ωB97M-V//ωB97X-D3(BJ) gives the gas-phase protolysis ScH2Cl + H2 → ScH3 + HCl (remark: this method missed its lab check on transition metals' reaction enthalpies) an enthalpy of reaction at 298 K of 215.5 kJ/mol, a Gibbs free energy of the products relative to the reactants at 100 °C and 1 bar of 212.2 kJ/mol, a Gibbs free energy of the products relative to the reactants at 200 °C and 1 bar of 211.5 kJ/mol, a Gibbs free energy of the products relative to the reactants at 300 °C and 1 bar of 211.0 kJ/mol and a Gibbs free energy of the products relative to the reactants at 400 °C and 1 bar of 210.5 kJ/mol.